{"formula": "Cr3Fe3N2", "sg": "#150", "case": "superlattice with a 1 + 1 repeat", "xc": "MACE-MPA-0 (machine-learned potential)", "energy of formation [eV per atom]": -0.16}
{"formula": "In4HgSeTeS", "sg": "#10", "case": "superlattice with a 1 + 1 repeat", "xc": "LDA", "remark": "doubtful: it includes the strain energy of another functional's geometry", "energy of formation [eV per atom]": -0.35}